Compound & Symmetry & Case & Theory & Remark & Result \\
\hline
Li$_{4}$La$_{3}$Ge$_{4}$ & Immm & structure optimized with r2SCAN, axes chosen so that c > b > a & PBEsol + Boltzmann transport with a constant mean free path & the same calculation in r2SCAN missed its lab check; so anisotropic that a polycrystal's value can lie far from the mean & effective carrier density derived from the magnitude of the averaged Hall coefficient at 295 K 0.790 ×10²² cm⁻³; Hall mobility at 295 K divided by the mean free path in nm 2.25 cm² V⁻¹ s⁻¹ \\
bare W(110) surface & - & C atom (in C8H8O2Ru; bonded to H, 2 C and Ru; one of 4 alike) of reacted tricarbonyl(1,3-cyclohexadiene)ruthenium (split into C8H8O2Ru (on W) and CO (on W)), surface coverage 0.88 nm⁻² & PBEsol ΔSCF on r2SCAN+rVV10 geometries & its lab check passed, but had no case like this; other products may be lower & C 1s core-level binding energy (CLBE, Fermi-level reference, aligned to one measured peak) 283.85 eV \\
the aqueous cleavage of the P-O bond of PO(OH)2-OSi(OH)3 (a cluster model of phosphosilicate glass) by OH⁻ & - & 3 further explicit waters, etchant at 1 mol/L, an alternative to the lowest path found, dissociative path & PBE0-D3(BJ)/SMD//B3LYP-D4 & this method missed its lab check; rough, as a constrained structure stands in for a saddle & Gibbs free energy barrier at 25 °C (largest rise from the reactants or any preceding minimum) 137.9 kJ/mol \\
atomic F on Ir(211) & - & - & rev-vdW-DF2 & - & ΔE$_{ZPE}$ upon adsorption 0.04 eV; net charge of the adsorbed species by Bader analysis -0.59 e; adsorption-induced work function shift Δφ for a surface area of 1.09 nm² per adsorbate 0.21 eV; highest harmonic vibrational frequency of the adsorbate 384 cm⁻¹ \\
solid Ni(C4H7N2O2)2 (C4H7N2O2 has SMILES CC(=N[O-])C(C)=NO) & - & molecular crystal, space group C2/c & r2SCAN+rVV10//rev-vdW-DF2 & the same calculation in rev-vdW-DF2 missed its lab check on differences between like compounds; the crystal has an imaginary mode & ΔE$_{sub}$ (static, no vibrations) 169.1 kJ/mol; ΔH$_{subl}$ at T = 298 K 163.0 kJ/mol \\
CNC_ads on nickel (111) & - & - & RPBE//rev-vdW-DF2 & the same calculation in rev-vdW-DF2 missed its lab check & ΔE$_{f}$ (vs. CH$_{4}$(g), NH$_{3}$(g), H$_{2}$(g)) 5.55 eV \\
InGaZnO$_{4}$ & P2/m & silicon-zinc pair (SiGa–ZnGa), Ga and Zn ordered in rows, charge +1, spin 1/2, about C1 symmetry, nucleus: Si with 4 O at 1.64 to 1.68 Å, part of the defect, 5.18 Å from the atom with the most spin & HSE06 & the isotropic part lacks core polarization & ²⁹Si isotropic hyperfine coupling constant 0.08 MHz; anisotropic HF interaction constant b for ²⁹Si (defined by A∥ = a + 2b) -0.09 MHz \\
dehydrated a-SiO$_{2}$ surface carrying free OH groups (1.4 per nm²) alongside strained, exposed Si atoms & - & C atom (in C4H12NSi; bonded to 2 H, N and C; one of 2 alike) of reacted SiH2(NEt2)2 (split into C4H12NSi (on O) and C4H10N (on Si)), surface coverage 0.69 nm⁻² & PBEsol ΔSCF on r2SCAN+rVV10 geometries & not checked against measurements; one small patch, and a learned potential made the glass; the surface is metastable, as it has a lower form; other products may be lower & core-level C 1s binding-energy shift (relative to C bonded to 2 H, N and C in gaseous SiH2(NEt2)2) 0.22 eV \\
pristine Ru(0001) & - & reaction [C4H11O3P]* + Ru(PhEt)(Et-chd) → [C4H11O3P]Ru(PhEt)* + Et-chd (Ru(PhEt)(Et-chd) = (1-ethyl-1,4-cyclohexadiene)(ethylbenzene)ruthenium) at a full inhibitor layer of butylphosphonic acid (bound by BuPO3H2 → PC4H10O3* + ½ H2; 5.7 per nm²), less one molecule per cell,, 1.57 nm² periodic slab, gas held at 10 Pa & transition-state theory on rev-vdW-DF2//r2SCAN+rVV10 & not checked against measurements; from a constrained structure, not a true saddle; the final products' energy is unknown; the reference layer relaxed to a lower form; with estimated vibrations & base-10 logarithm of the per-site net rate in s⁻¹ at 150 °C, assuming no competing reactions -50.8; base-10 logarithm of the per-site net rate in s⁻¹ at 250 °C, assuming no competing reactions -41.1; base-10 logarithm of the per-site net rate in s⁻¹ at 350 °C, assuming no competing reactions -34.5 \\
pristine Cu(100) & - & full inhibitor layer of (dimethylamino)trimethylsilane (bound by SiMe3(NMe2) → SiC5H14N* + ½ H2), 1.01 nm² surface unit cell, packing density 2.0 molecules/nm² & r2SCAN+rVV10 & this method missed its lab check on layers' densities and losses; the full layer is unfavourable at 200 °C and 100 Pa & average reaction energy per molecule -0.43 eV; reaction energy of putting back the most weakly held molecule -0.29 eV \\
CaAg2Ge2 & I4/mmm & (110) top surface, current along [1-10], single crystal with fully diffuse surfaces & r2SCAN + a Boltzmann size-effect model & not checked against measurements; its bulk resistivity comes from a calculation that missed its lab check & film resistivity ρ at t = 5 nm, T = 295 K 33.8 μΩ·cm; film resistivity ρ at t = 10 nm, T = 295 K 23.9 μΩ·cm; film resistivity ρ at t = 20 nm, T = 295 K 18.6 μΩ·cm \\
one Li atom on free-standing single-layer trigonal-prismatic (1H) MoS$_{2}$ with one top-face S vacancy, at 2% biaxial tensile strain & - & adsorption site on approach from below & r2SCAN+rVV10 & this method missed its lab check & height relative to the layer mid-plane (negative below) -2.99 Å \\